Computed values

hybrid DFT (HSE06) run on Sn2Se3 (Cc), neutral H interstitial, 30-atom cell, Se-rich (remark: doubtful: it includes the strain energy of another functional's geometry) finished: defect formation enthalpy ΔHf = 1.0 eV
DFT (r2SCAN) run on alpha-arsenic telluride (C2/m), W replacing As (6-fold site), 1 in 12 (remark: doubtful: it includes the strain energy of another functional's geometry) finished: substitution energy E_sub = 0.8 eV
HISS run on Ir8Cu (I4/mmm), (100) surface, 8.1 Å film finished: computed band gap = 0.0 eV
DFT (r2SCAN) run on Ta₂TiZrSi₈ (Pmm2), Nb replacing Ta (site 2 of 2), 1 in 8 finished: substitution energy E_sub = -0.4 eV